Computed values

non-crystalline Si₃N₄ with 4.3 surface NH₂ and 4.3 surface NH per square nanometer, MoO2Br2 adsorbed on a full inhibitor layer of acetylacetone (enol) (bound by Hacac + NH2* → C5H7O2* + NH3; 3.4 per nm²), surface cell area 1.16 nm², p = 10 Pa | transition-state theory on HSE06-D3(BJ)//r²SCAN+rVV10 (remark: not checked against measurements; one patch of a glass that a learned potential made; the slab has a lower form; with estimated vibrations) | log10 of the equilibrium fractional coverage by the intact molecule at 400 °C, ignoring reactions: -5.8
elemental silicon-I, Arᵢ defect, Δμ_i = 0 for all elements, relative to the elemental phases | HSE06 hybrid DFT (remark: a lower state may be missing; not checked against measurements) | defect formation energy with E_F halfway between the VBM and CBM: 6.49 eV | most stable charge state with the Fermi level at midgap: 0.00 e | charge-state 0 formation energy (E_F at the VB maximum): 6.49 eV
amorphous indium gallium oxide with an atomic In:Ga ratio of 1:5, Ga atom (neighbours O at 1.84, 1.86, 1.87 and 1.88 Å; nearest metal Ga at 3.09 Å; 3.85 Å from the defect) at an O vacancy (charge +1; the missing O was bonded to 3 Ga; nearest metals Ga at 1.7 Å, Ga at 2.7 Å, Ga at 2.7 Å, Ga at 3.2 Å and Ga at 3.3 Å) | HSE06 on r²SCAN geometries (remark: not checked against measurements; a learned potential made the glass; this method's Ga and In couplings were 30 to 70% too small in two measured radicals; the isotropic part lacks core polarization; this form is never the stable one in HSE06) | a_iso for ⁶⁹Ga: 35.3 MHz | gallium-69 principal hyperfine value of least magnitude: 34.1 MHz | principal ⁶⁹Ga HFCC (middle in magnitude): 35.0 MHz | largest-magnitude principal value of the ⁶⁹Ga hyperfine tensor: 36.9 MHz
adsorbate-free Co (0001) facet, C atom (in C2H5S; bonded to 3 H and C) of reacted EtSH (split into C2H5S (on Co) and H (on Co)), surface coverage 1.19 nm⁻² | r²SCAN+rVV10 (remark: other products may be lower) | interatomic distance between bonded C and H atoms: 1.09 Å | r(C-C): 1.51 Å | Δz above the uppermost heavy atom of the adsorbate-free surface: 3.5 Å
Lu/Ta co-substituted anatase TiO₂ with 1 Lu and 1 Ta on the Ti sublattice per 8 f.u., space group P2, lowest-energy configuration sampled, fully relaxed at zero pressure, a ≤ b in the parent anatase frame, single domain, strain held fixed, 0 K | DFT (PBEsol) (remark: the same calculation in r2SCAN+rVV10 missed its lab check; functionals disagree over twofold along one direction; functionals disagree on whether it's polar; the cell is polar, so this may be a frozen ferroelectric's response) | orientationally averaged static dielectric constant: 53.3 | a-axis static dielectric constant: 67.4 | total (electronic + ionic) dielectric constant along b: 67.4 | c-axis static dielectric constant: 25.2
OH-terminated amorphous SiO₂ (4.1 OH nm⁻²), band of the symmetric C-H stretch of CH3 bonded to C (one mode per cell) at the reacting site after the step O-H* + Si(nPr)(OMe)3 → O-Si(nPr)(OMe)2* + MeOH, computational cell 1.5 nm² in area | DFT (PBEsol) (remark: one small patch, and a learned potential made the glass; the product may have lower forms) | ⟨d⟩ of the stretching bonds: 1.104 Å
amorphous Al2O3 with 7.2 OH per nm², butanal adsorbed, 1.11 nm² cell | r²SCAN+rVV10 (remark: includes a surface proton's move; one patch of a glass that a learned potential made; the slab has a lower form) | Δμ per cell on adsorption (positive for positive end outward): 0.53 e Å | zero-point energy correction to the adsorption energy: 0.08 eV | ΔS_ads^harm at 250 °C, 1 bar: -187 J/(mol K)
periodic (100) heterostructure of rutile-structured TiO₂ and SiO₂, 1 and 1 cation planes in turn, stress-free, space group Cmmm, the ideal rutile cell's axes, single domain at 0 K and fixed strain | DFT-LDA (remark: the same calculation in r2SCAN+rVV10 missed its lab check; undoped rutile TiO2 comes out much too soft) | orientationally averaged static dielectric constant: 85.6 | static permittivity ε_⊥ perpendicular to the layers: 25.0 | a-axis static dielectric constant: 25.1 | total (electronic + ionic) dielectric constant along b: 25.1 | c-axis static dielectric constant: 207
bare W(110), one impact of a neutral 25 eV F atom, incident along the normal, aimed at a point 0.1 Å from the highest W atom, on a line that passes 0.10 Å from W at the top and 1.48 Å from W 2.1 Å below the top, slab at 0 K | r²SCAN molecular dynamics (remark: not checked against measurements; the pseudopotentials make the closest collision's repulsion too high; one trajectory, not a mean) | KE of reflected F: 17.47 eV | E_out/E_in for reflected F: 69.9 % | polar emission angle of reflected fluorine, measured from the target normal: 12 degrees | lab-frame scattering angle of reflected F w.r.t. its incident direction: 168 degrees
a-InGaZnO₄ at a low density of 4.75 g/cm³, Zn atom (bonded to 4 O; 3.88 Å from the defect) at an O vacancy (charge +2; the missing O was bonded to 2 In and 1 Ga; nearest metals In at 2.1 Å, In at 2.3 Å, Ga at 2.7 Å, Ga at 3.3 Å and Ga at 3.9 Å) | r2SCAN meta-GGA (remark: not checked against measurements; a learned potential made the glass; without the cell's charged background, about 0.2 eV higher per unit of positive charge; with the core hole its sign may differ) | initial-state contribution to the Zn 1s binding energy shift from the average over Zn atoms in the defect-free film: 0.39 eV | initial-state ΔBE(Zn 1s) vs. the same atom without the defect: -0.02 eV
RhSi [Pnma], off-center O on Rh's site | RPBE + defect scattering theory (remark: not checked against measurements; only the initial slope, as a whole at.% may add far less) | average residual resistivity per at.% over crystal directions, dilute limit: 164 μΩ cm per at.%
electron-attachment-induced fragmentation of vapor-phase RuH₂(CO)₄ into RuH(CO)₄⁻ and neutral H | B2GP-PLYP-D3(BJ)//ωB97X-D3(BJ) (remark: not checked against measurements) | thermodynamic energy threshold E_thr at 0 K: 0.14 eV
Ta solute at the Σ13 (431)/[1̄11] symmetrical tilt grain boundary of bcc Mo, A = 1.01 nm² per solute | r2SCAN meta-GGA (remark: only its sign was checked against measurements) | Δ(2γ_int) per solute atom in the Rice-Wang model, solute in the as-cleaved position (negative = embrittling): 0.23 eV | ΔW_sep (solute at its as-cleaved surface site): 0.04 J m⁻²
carbon [Fd3̄m], In_C defect, Δμ_i = 0 for all elements, relative to the elemental phases | rev-vdW-DF2 with HSE06 band edges (remark: not converged with the cell's size; not checked against measurements) | defect formation energy with E_F halfway between the VBM and CBM: 14.16 eV | most stable charge state with the Fermi level at midgap: -1 e
nickel monosilicide [Pnma], randomly placed interstitial N atoms, c = 6.2/100 per lattice site | r²SCAN on PBEsol geometries (remark: a cell changed shape, which a film might not allow) | approximate relative contribution of nickel to the PDOS at E_F: 81 % | approximate relative contribution of silicon to the PDOS at E_F: 16 % | approximate relative contribution of nitrogen to the PDOS at E_F: 3 %
gas-phase dissociative electron attachment e⁻ + SiF3(NEt2) → SiF2(NEt2) + F⁻ | B2GP-PLYP-D3(BJ)//ωB97X-D3(BJ) (remark: not checked against measurements) | thermodynamic energy threshold E_thr at 0 K: 3.58 eV
InP(100)-(2×2), ending in P dimers with one H each, etch step *In + *PH + HCl(g) + H2O(g) → *In-Cl + *PH-H + H2O(g) (HCl splitting its H-Cl bond over In and PH, with H2O as the proton's relay), periodic surface cell, 1.39 nm² in area | r²SCAN+rVV10 (remark: not checked against measurements) | co-adsorption energy of both molecules before reaction (negative if bound): -0.94 eV | E_rxn, isolated reactants to isolated products: -1.05 eV | energy of reaction from the isolated reactants to the adsorbed products, without desorption: -1.23 eV | reaction energy of the product desorption step: 0.18 eV
Al in place of one Mo atom 1.7 Å below the Si-terminated hexagonal MoSi2(10-11) surface, Al relaxes off the site | r²SCAN+rVV10 on rescaled rev-vdW-DF2 geometries (remark: the same calculation in rev-vdW-DF2 missed its lab check on pure metals) | substitution energy of Al for Mo relative to bulk Al and bulk Mo: 1.84 eV | E_segr from a like site at 4.6 Å depth to this site (negative if exothermic): -1.26 eV
bare TiN(100) surface, reaction [C4H9S]* + Ru(tmm)(CO)3 → [C4H9S]Ru(tmm)(CO)2* + CO (Ru(tmm)(CO)3 = tricarbonyl(trimethylenemethane)ruthenium) at a full inhibitor layer of butanethiol (bound by BuSH → C4H9S* + ½ H2; 5.6 per nm²), less one molecule per cell,, 1.78 nm² of surface per supercell | rev-vdW-DF2//r²SCAN+rVV10 (remark: not checked against measurements; from a constrained structure, not a true saddle; the reference layer relaxed to a lower form) | E_TS relative to the separated reactants: 3.07 eV | E_TS − E_IS, with the adsorbed state as initial state (IS): 3.45 eV
amorphous multicomponent oxide with In, Ga and Zn cations in a mole ratio of 2:1:3, Zn atom (neighbours O at 1.94, 1.99 and 2.01 Å; H at 1.70 Å; nearest metal Zn at 2.90 Å; 1.7 Å from the defect) at interstitial H (charge 0; as H on metal; nearest metals Zn at 1.7 Å, Zn at 1.7 Å, Zn at 2.6 Å, Zn at 2.8 Å and Zn at 3.1 Å) | HSE06 on r²SCAN geometries (remark: a learned potential made the glass; the isotropic part lacks core polarization; this form is never the stable one in HSE06) | ⁶⁷Zn isotropic hf coupling: -46.2 MHz | ⁶⁷Zn HFC tensor principal value of least magnitude: -31.4 MHz | zinc-67 principal hyperfine parameter A of intermediate magnitude: -48.2 MHz | largest-magnitude principal component of the zinc-67 hyperfine interaction: -59.0 MHz
the gas-phase dissociative electron attachment e⁻ + V(O)H3 → V(O)H2⁻ + H | r²SCAN-D4//ωB97X-D3(BJ) (remark: not checked against measurements) | thermodynamic energy threshold E_thr at 0 K: 0.47 eV
gas-phase reaction Al(N(CH3)2)2(dmap) → Al(CH3N(CH2)CH2CH(CH3)O)(N(CH3)2) + HN(CH3)2, dmap: 1-dimethylamino-2-propoxide | optB88-vdW//PBE0-D3(BJ) (remark: not checked against measurements) | molar reaction enthalpy at 298 K: 188.9 kJ mol⁻¹
nickel monoaluminide [Pm3̄m], free-standing 3.04 nm thick (110) film, 15-atomic-layer slab, ordered F adsorption on the top side at a coverage of 8.6 × 10¹⁴ atoms/cm² | r2SCAN meta-GGA (remark: this method missed its lab check on elements' work functions) | mean work function φ (upper and lower surfaces): 4.97 eV
CHOH_ad → HCO_ad + H_ad on IrSi (011) (Si-terminated, axes b < a < c) | r²SCAN+rVV10//rev-vdW-DF2 (remark: not checked against measurements) | reaction energy relative to isolated adsorbed species, without coadsorbate interactions: -0.94 eV